DFT results

* bulk GaAs (F-43m) in which 3.7% of the arsenic sites are occupied by silicon (impurity density 8.1×10²⁰ cm⁻³), periodic charge-neutral doping, pristine r2SCAN lattice constants, SOC not included: HSE06 on r²SCAN geometries (remark: not checked against measurements) depth of the Fermi level below the VBM 0.263 eV, EC − EF 1.511 eV